DFT results

compound  system  theory  remark  estimated outward kinetic energy E<sub>k</sub> retained by Ga(OH) after ejection by a recoil of 12.06 eV [eV]  estimated outward kinetic energy E<sub>k</sub> retained by Ga(OH) after ejection by a recoil of 13.25 eV [eV]
GaN(10-10):OH,H (OH on each top Ga, H on each top N)  recoil ejection of Ga(OH) from the surface, T = 0 K, supercell area 0.99 nm², outward normal recoil of the whole Ga(OH) species, with its Ga atom 2.15 Å deeper than the topmost atom and 3 Ga–N bonds to the surface  r2SCAN molecular dynamics  not checked against measurements  0.75  2.29